At the GGA-PBEsol level, Pb2ZrTiO6 [I4/m, no. 87] (+3% isotropic strain within the (001) plane) shows a lattice constant a of 5.821 Å, a lattice constant c of 7.950 Å, a mass per unit volume of 8.006 g/cm^3, an average nearest-neighbor distance of 2.124 Å, a shortest Pb–neighbor distance in the first coordination shell of 2.675 Å and a maximum first-shell Pb–neighbour separation r_max of 3.060 Å. According to GGA-PBEsol, PtNiSi2 [Pmn21] (+1% uniaxial strain along [010]) has a lattice constant a of 3.456 Å, a lattice constant b of 5.413 Å, a lattice constant c of 5.768 Å, a mass per unit volume of 9.540 g/cm^3, an average nearest-neighbor distance of 2.346 Å and a shortest Pt–neighbor distance in the first coordination shell of 2.347 Å. At the LDA level, Pt3PdSi4 [Pm, no. 6] (+1.5% isotropic strain within the (010) plane) shows a lattice constant a of 5.622 Å, a lattice constant b of 3.503 Å, a lattice constant c of 6.016 Å, a mass per unit volume of 11.27 g/cm^3, an average nearest-neighbor distance of 2.424 Å and a shortest Pt–neighbor distance in the first coordination shell of 2.415 Å. According to GGA-PBEsol, Mg2Ti3O8 [P63mc, no. 186] ([0001] axis strained uniaxially by -1.5%) has a lattice constant a of 5.920 Å, a lattice constant c of 9.214 Å, a mass per unit volume of 3.803 g/cm^3, an average nearest-neighbor distance of 1.944 Å, a shortest Mg–neighbor distance in the first coordination shell of 1.955 Å and a maximum first-shell Mg–neighbour separation r_max of 2.094 Å. At the PBE+U level, K2MgVF7 [Imma, no. 74] shows a lattice constant a of 7.610 Å, a lattice constant b of 10.72 Å and a lattice constant c of 8.089 Å. At the GGA-PBE level, NbW4 [R-3m, no. 166] shows a lattice constant a of 4.528 Å, a lattice constant c of 13.87 Å, a mass per unit volume of 16.76 g/cm^3 and an average nearest-neighbor distance of 2.762 Å. According to GGA-PBE, ScPb2TaO6 [Amm2, no. 38] has a lattice constant a of 8.170 Å, a lattice constant b of 5.847 Å, a lattice constant c of 5.951 Å, a mass per unit volume of 8.601 g/cm^3 and an average nearest-neighbor distance of 2.053 Å. According to GGA-PBEsol, CoNiB [Fmmm, no. 69] (-3.6% isotropic strain within the (100) plane) has a lattice constant a of 4.300 Å, a lattice constant b of 6.685 Å, a lattice constant c of 6.735 Å, a mass per unit volume of 8.812 g/cm^3, an average nearest-neighbor distance of 2.064 Å and a shortest Ni–neighbor distance in the first coordination shell of 2.067 Å. According to GGA-PBEsol, K2SnGeCl6 [P4/mmm, no. 123] (8 GPa) has a lattice constant a of 5.000 Å, a lattice constant c of 9.971 Å, a mass per unit volume of 3.212 g/cm^3, an average nearest-neighbor distance of 2.663 Å, a shortest Cl–neighbor distance in the first coordination shell of 2.415 Å and a maximum first-shell Cl–neighbour separation r_max of 2.571 Å. According to GGA-PBEsol, NbTiAl10 [P312] has a lattice constant a of 4.976 Å, a lattice constant c of 8.975 Å, a mass per unit volume of 3.542 g/cm^3 and an average nearest-neighbor distance of 2.787 Å. According to GGA-PBE, Hf3CoNiSi3 [Amm2] (-0.8% biaxial strain in the (001) plane) has a lattice constant a of 12.74 Å, a lattice constant b of 3.799 Å, a lattice constant c of 10.00 Å, a mass per unit volume of 10.12 g/cm^3, an average nearest-neighbor distance of 2.445 Å and a shortest Hf–neighbor distance in the first coordination shell of 2.656 Å. According to GGA-PBE, In2AlSbAs2 [I-4m2, no. 119] (-1% isotropic strain within the (001) plane) has a lattice constant a of 4.328 Å, a lattice constant c of 18.70 Å, a mass per unit volume of 5.007 g/cm^3, an average nearest-neighbor distance of 2.626 Å, a shortest As–neighbor distance in the first coordination shell of 2.532 Å and a maximum first-shell As–neighbour separation r_max of 2.680 Å. At the r²SCAN level, Ge5Si [Imm2, no. 44] (-0.75% isotropic strain within the (001) plane) shows a lattice constant a of 3.953 Å, a lattice constant b of 11.85 Å, a lattice constant c of 5.656 Å, a mass per unit volume of 4.902 g/cm^3, an average nearest-neighbor distance of 2.412 Å and a shortest Si–neighbor distance in the first coordination shell of 2.394 Å. At the GGA-PBE level, Pb2SSe [R-3m] (-1.5% biaxial strain in the (0001) plane) shows a lattice constant a of 4.257 Å, a lattice constant c of 21.50 Å, a mass per unit volume of 7.760 g/cm^3, an average nearest-neighbor distance of 3.022 Å, a shortest Se–neighbor distance in the first coordination shell of 3.081 Å and a maximum first-shell Se–neighbour separation r_max of 3.081 Å. At the GGA-PBEsol level, SnSi5Ge6 [P3m1] (-1.5% biaxial strain in the (0001) plane) shows a lattice constant a of 3.903 Å, a lattice constant c of 19.82 Å, a mass per unit volume of 4.412 g/cm^3, an average nearest-neighbor distance of 2.402 Å, a shortest Sn–neighbor distance in the first coordination shell of 2.530 Å and a maximum first-shell Sn–neighbour separation r_max of 2.632 Å. According to GGA-PBEsol, HfN [P63/mmc, no. 194] (15 GPa) has a lattice constant a of 3.070 Å, a lattice constant c of 5.296 Å, a mass per unit volume of 14.79 g/cm^3, an average nearest-neighbor distance of 2.212 Å, a shortest Hf–neighbor distance in the first coordination shell of 2.212 Å and a maximum first-shell Hf–neighbour separation r_max of 2.212 Å. In experiments on HfN (Fm-3m) at ambient pressure, the density is 13840 kg/m³.